With r²SCAN, we obtain for Ag12Re4O16Te3Se [R3] a ρ of 6.21 g/cm3, a formation energy ΔEcp relative to the most competing phases of 47 meV per atom and a cohesive energy per atom of 4.22 eV atom⁻¹.

With GGA-PBEsol, we obtain for garnet-type Na3Ga3Te2O12 a ρ of 5.05 g/cm3.

Calculations on La2ScZrSnSiN [C2/m] with r²SCAN yield a ρ of 5.81 g/cm3, a formation energy ΔEcp relative to the most competing phases of 81 meV per atom, a cohesive energy per atom of 5.50 eV atom⁻¹ and a Fermi-level density of states of 0.46 per eV per atom.

Calculations on ScTiGe [P4/nmm] with GGA-PBEsol yield a ρ of 5.09 g/cm3, a formation energy ΔEcp relative to the most competing phases of -17 meV per atom and a Fermi-level density of states of 0.81 per eV per atom.

With GGA-PBEsol, we obtain for AcNiC2 [Amm2] a ρ of 8.84 g/cm3 and a Fermi-level density of states of 0.51 per eV per atom.

Calculations on GaClF2 [P21/c] with r2SCAN+rVV10 yield a ρ of 3.50 g/cm3, a formation energy ΔEcp relative to the most competing phases of 50 meV per atom and a cohesive energy per atom of 3.90 eV atom⁻¹.

With r²SCAN, we obtain for HfTi2N3 [I4/mmm] a ρ of 8.47 g/cm3, a formation energy ΔEcp relative to the most competing phases of 26 meV per atom, a cohesive energy per atom of 6.92 eV atom⁻¹ and a Fermi-level density of states of 0.37 per eV per atom.

Calculations on Pd4Hg5Sb [Cmmm] with r²SCAN yield a ρ of 13.53 g/cm3, a formation energy ΔEcp relative to the most competing phases of 110 meV per atom, a cohesive energy per atom of 2.27 eV atom⁻¹ and a Fermi-level density of states of 0.36 per eV per atom.

Calculations on Na11CuSi12O12N12 [P1] with r2SCAN+rVV10 yield a ρ of 3.08 g/cm3, a formation energy ΔEcp relative to the most competing phases of 35 meV per atom and a cohesive energy per atom of 5.36 eV atom⁻¹.

With r²SCAN, we obtain for Bi12HfO20 [I23] a ρ of 9.24 g/cm3, a formation energy ΔEcp relative to the most competing phases of 24 meV per atom and a cohesive energy per atom of 4.23 eV atom⁻¹.

Calculations on Mg3CdV4F16 [Cmmm] with r2SCAN+U yield a ρ of 3.93 g/cm3 and a formation energy ΔEcp relative to the most competing phases of 16 meV per atom.

Calculations on LiTlBaMgCrO4(PO4)2 [P-3] with r2SCAN+rVV10 yield a ρ of 4.80 g/cm3 and a cohesive energy per atom of 5.16 eV atom⁻¹.

Calculations on TlLaSe2 [R-3m] with r²SCAN yield a ρ of 6.42 g/cm3, a formation energy ΔEcp relative to the most competing phases of -29 meV per atom and a cohesive energy per atom of 4.43 eV atom⁻¹.

With r2SCAN+rVV10, we obtain for GaSiAs [Cmc21] a ρ of 4.41 g/cm3, a formation energy ΔEcp relative to the most competing phases of 67 meV per atom and a cohesive energy per atom of 3.86 eV atom⁻¹.

Calculations on NaBiTe2 [Fd-3m] with r2SCAN+rVV10 yield a ρ of 6.30 g/cm3, a formation energy ΔEcp relative to the most competing phases of -60 meV per atom and a cohesive energy per atom of 2.81 eV atom⁻¹.

Calculations on YFe5Sn [P4/nmm] with r²SCAN yield a ρ of 7.10 g/cm3, a formation energy ΔEcp relative to the most competing phases of 112 meV per atom, a cohesive energy per atom of 4.52 eV atom⁻¹ and a Fermi-level density of states of 0.79 per eV per atom.

With r2SCAN+D4, we obtain for AgTe [Pmmn] a ρ of 7.57 g/cm3 and a Fermi-level density of states of 0.388 per eV per atom. Measurements on AgTe (empressite, Pnma) find a density of 7.51 g/cm³ (natural massive mineral).

Calculations on LaPrSn6 [Fm-3m] with r²SCAN yield a ρ of 7.50 g/cm3, a formation energy ΔEcp relative to the most competing phases of 19 meV per atom and a Fermi-level density of states of 0.69 per eV per atom.

With r2SCAN+U, we obtain for MgNiPt3O8 [R-3m] a ρ of 8.37 g/cm3 and a formation energy ΔEcp relative to the most competing phases of 34 meV per atom.

Calculations on Ni6PtO8 [Fm-3m] with r2SCAN+U yield a ρ of 7.51 g/cm3 and a formation energy ΔEcp relative to the most competing phases of 14 meV per atom.

Calculations on Bi2MgTe4 [Fd-3m] with r2SCAN+rVV10 yield a ρ of 6.26 g/cm3, a formation energy ΔEcp relative to the most competing phases of 63 meV per atom and a cohesive energy per atom of 2.84 eV atom⁻¹.

Calculations on La2NiSiO6 [R-3] with r²SCAN yield a ρ of 6.90 g/cm3, a formation energy ΔEcp relative to the most competing phases of 65 meV per atom and a cohesive energy per atom of 6.47 eV atom⁻¹.

Calculations on Li12Ca6PbSi5S24 [P222] with r2SCAN+rVV10 yield a ρ of 2.56 g/cm3, a formation energy ΔEcp relative to the most competing phases of 39 meV per atom and a cohesive energy per atom of 4.26 eV atom⁻¹.

Calculations on Mg8Hg3TcTe12 [P1] with r2SCAN+rVV10 yield a ρ of 4.98 g/cm3, a formation energy ΔEcp relative to the most competing phases of 109 meV per atom and a cohesive energy per atom of 2.87 eV atom⁻¹.